Calculated properties

According to PBEsol on HSE06 geometries, the (C_O–W_Hf) defect complex in monoclinic HfO2 in P21/c (charge +1, spin 1/2, on the O site with 4 Hf at a mean 2.20 Å, about C1 symmetry, nucleus: O with 3 Hf at 2.15 to 2.27 Å, 1 W at 2.20 Å, 1 C at 2.44 Å and 1 O at 2.44 Å, 2.44 Å from the atom with the most spin) (remark: this charge is never the stable one) has an isotropic hyperfine parameter a for ¹⁷O of -34.8 MHz, a ¹⁷O anisotropic HFCC A_aniso (A∥ = A_iso + 2A_aniso) of -15.5 MHz, an e²qQ/h for ¹⁷O of -2.81 MHz and a net spin within the atom's Voronoi cell of 0.100 electrons.
According to DD-PBE0 on HSE06 geometries, the point defect Co_Zr in monoclinic ZrO2 in P21/c (charge -1, spin 2, about C1 symmetry, nucleus: O with 1 Co at 1.89 Å and 2 Zr at 2.06 to 2.16 Å, 1.89 Å from the atom with the most spin) has an isotropic hyperfine parameter a for ¹⁷O of -18.8 MHz, a ¹⁷O anisotropic HFCC A_aniso (A∥ = A_iso + 2A_aniso) of -4.07 MHz, an e²qQ/h for ¹⁷O of -2.44 MHz and a net spin within the atom's Voronoi cell of 0.220 electrons.
According to DD-PBE0 on HSE06 geometries, the (C_Al–Mg_Al) defect complex in α-Al2O3 in R-3c (charge +3, spin 3/2, about C1 symmetry, nucleus: O with 3 Al at 1.86 to 2.00 Å, 2.77 Å from the atom with the most spin) (remark: the ground state is unsure) has an isotropic hyperfine parameter a for ¹⁷O of -20.5 MHz, a ¹⁷O anisotropic HFCC A_aniso (A∥ = A_iso + 2A_aniso) of -38.7 MHz, an e²qQ/h for ¹⁷O of -11.7 MHz and a net spin within the atom's Voronoi cell of 0.746 electrons.